We ran MEAM (force field) on FeCoNi2 (Pmm2) (biaxially strained by +1.2% in the (100) plane) and found that its average volume per atom is 11 A^3/atom.